Computed values

CH3OH* → CH3O* + H* on Ir(111) precovered with 2.9 CH2CHCH2/nm², in-plane cell area 1.03 nm² / optB88-vdW//rev-vdW-DF2 (remark: the same calculation in rev-vdW-DF2 missed its lab check on clean surfaces' barriers; it binds differently on the clean surface) / energy of the transition state less that on the clean surface, both relative to the gas 0.02 eV
reaction Mo(C6H6)(CO)3* + O* → Mo(cyclo[CCHCHCHCHCH])(CO)3* + OH* on Mo(110) precovered with 9.1 O per nm², in-plane cell area 1.75 nm² / optB88-vdW//rev-vdW-DF2 (remark: the same calculation in rev-vdW-DF2 missed its lab check on clean surfaces' barriers; the barrier may be far too high, as the path may not begin at the reactant's lowest pose; the clean surface's cell may differ in width; it binds differently on the clean surface) / energy of the transition state less that on the clean surface, both relative to the gas 1.83 eV
(CH3)2NNH2* → CH3N(CH2)NH2* + H* step on the (111) facet of Rh precovered with 1.3 hfac per nm², 1.57 nm² cell, hfac: hexafluoroacetylacetonate / rev-vdW-DF2 (remark: this method missed its lab check on clean surfaces' barriers; the clean surface's cell may differ in width) / energy of the transition state less that on the clean surface, both relative to the gas -0.51 eV
reaction Ru(Me-amd)2(CO)2* → Ru(Me-amd)2(CO)* + CO* on Ru(0001) precovered with 7.5 O per nm², 1.59 nm² cell, Me-amd: N,N'-dimethylacetamidinate / r²SCAN+rVV10//rev-vdW-DF2 (remark: the same calculation in rev-vdW-DF2 missed its lab check on clean surfaces' barriers; the barrier may be far too high, as the path may not begin at the reactant's lowest pose; the clean surface was searched harder than the layer) / energy of the transition state less that on the clean surface, both relative to the gas 1.68 eV